Calculated properties

hybrid DFT (HSE06) run on BeCd3Se4 in P-43m finished: energy of formation = -0.76 eV per atom